DFT results

r²SCAN ΔSCF gives an In atom (with a share of the trapped electrons; neighbours O at 2.10, 2.12, 2.12 and 2.64 Å; nearest metal In at 2.88 Å; 3.46 Å from the defect) at an O vacancy holding one H (charge -1; as H on metal; the missing O was bonded to 2 In, 1 Ga and 1 Zn; nearest metals Zn at 1.9 Å, In at 2.0 Å, In at 2.5 Å, Ga at 2.6 Å and Zn at 3.2 Å) in a-In–Ga–Zn–O with cation ratio In:Ga:Zn = 2:1:2 (remark: not checked against measurements; a learned potential made the glass; metals trap two of the electrons, and in HSE06 such forms are almost never as stable as charge +1; without the cell's charged background, about 0.2 eV higher per unit of positive charge) a core-level In 3d binding-energy shift (relative to its element's mean in the defect-free film) of -0.31 eV.
B3LYP-D4/C-PCM with no outer waters predicts that the neutral complex [Si(C2H5O2)(OH)3] in water (tetrahedral, singlet, ligand bound by 1 alcohol O, protonated at alcohol O; ligand, in any protonation state: ethylene glycol) has a O-H bond length of the most positive H of 0.969 Å, a zero-point energy of 313.0 kJ/mol and a coordination number of Si of 4.
LAK + Boltzmann transport with a constant mean free path predicts that SrNi5P3 (Cmcm) (r2SCAN structure, axes a < c < b) (remark: the same calculation in r2SCAN missed its lab check; a component's sign depends on the scattering that is assumed) has an ordinary weak-field Hall coefficient at 295 K (negative if electron-like) (field along a) of 1.47 ×10⁻¹⁰ m³/C, an ordinary weak-field Hall coefficient at 295 K (negative if electron-like) (field along b) of -0.866 ×10⁻¹⁰ m³/C, an ordinary weak-field Hall coefficient at 295 K (negative if electron-like) (field along c) of 3.50 ×10⁻¹⁰ m³/C and an ordinary weak-field Hall coefficient at 295 K (negative if electron-like) (averaged over directions) of 1.37 ×10⁻¹⁰ m³/C.
one-shot HSE06 on r²SCAN+rVV10 orbitals and geometries predicts that an unsupported 6-cation-layer slab model of the (100) surface of cubic fluorite CeO2 (Fm-3m) (after adsorption of 1 H2O per 29 Å² on each of the two surfaces) (remark: not checked against measurements; sensitive to the arrangement of H; one-shot gaps come out too wide in this compound; the k-mesh can miss a band edge) has an electron affinity (mean of both faces) of 2.75 eV and a calculated band gap (counting any surface states) of 4.40 eV.
HSE06//r²SCAN+rVV10 gives bare MgO(100) (remark: a thin slab's edges, which may be those of its other face) a valence band maximum relative to the vacuum level of -6.10 eV and a conduction band minimum relative to the vacuum level of -1.22 eV.
r²SCAN on r²SCAN+rVV10 geometries gives a surface Co atom (bonded to 7 Si, and to S of the adsorbate; 0.4 Å below the adsorbate-free surface's top heavy atom) beside reacted SF4 (split into FS (on Co and Si) and 3 × F (on Si)) on clean CoSi2(111) with the surface stacking sequence Si/Co/Si (areal coverage of 0.91 per square nanometer) (remark: other products may be lower) a Bader charge of Co (ground state) of -0.83 e and a Bader charge of Co (with the core hole, counting its charge) of -0.58 e.
B3LYP-D4/C-PCM gives the second transition state in the aqueous cleavage of the Si-H bond of Si-H at a corner of a ten-atom cage cut from silicon and capped with H, as on a (111) face (a cluster model of silicon) by F⁻ (3 further explicit waters, etchant at 1 mol/L, associative path; at this point: Si-H breaks) a Si-H distance (bond to the leaving group) of 2.674 Å and a magnitude of the imaginary frequency of 156 cm-1.
r2SCAN meta-GGA gives H_O (one H on an O site) in amorphous In-Ga-Zn oxide with In:Ga:Zn = 5:1:3 (-1 charge state, H–In bond lengths 1.85 Å and 2.03 Å, shortest H···O distance 2.43 Å) (remark: a learned potential made the glass; this method's wavenumbers just missed their lab check) a highest harmonic wavenumber of H of 1385 cm-1 and a Bader charge of H of -0.44 e.
harmonic transition-state theory on r²SCAN+rVV10//rev-vdW-DF2 predicts that SiHCl* → SiCl* + H* on Si-terminated TiSi(210) (b < c < a) (remark: the same calculation in rev-vdW-DF2 missed its lab check on barriers) has a log10 of the forward rate constant in s⁻¹ (200 °C) of 6.6, a log10 of the forward rate constant in s⁻¹ (300 °C) of 7.8, a log10 of the forward rate constant in s⁻¹ (400 °C) of 8.7 and a log10 of the backward rate constant in s⁻¹ (300 °C, per site at unit coverages) of 10.0.
rev-vdW-DF2 gives B in place of one Pt atom 1.0 Å below the Si-terminated PtSi(011) surface (axes b < a < c) (remark: a host atom moved far off its site) a height of B above the clean surface's top atoms of -0.99 Å, a displacement of B from the lattice site of 0.78 Å, a distance from B to the nearest Si of 1.98 Å, a distance from B to the nearest Pt of 2.20 Å, a Bader charge of B of -1.29 e and a largest displacement of a host atom of 1.26 Å.
rev-vdW-DF2 predicts that the band of the symmetric N-H stretch of weakly hydrogen-bonded NH2 bonded to Si (3 modes per cell) at the reacting site before the step N-H* + Hf(OMe)4 → N-Hf(OMe)3* + MeOH on β-Si3N4(0001) with 6.0 NH2 and 6.0 NH per nm² (1.5 nm² cell) has a mean length of the stretching bonds of 1.021 Å.
ωB97M-V//ωB97X-D3(BJ) gives the gas-phase EI fragmentation CF3CH=CHF + e⁻ → [F]⁺ + CHFCHCF2 + 2e⁻ (parent molecule: (E)-1,3,3,3-tetrafluoropropene) a thermochemical threshold energy at 0 K of 22.40 eV.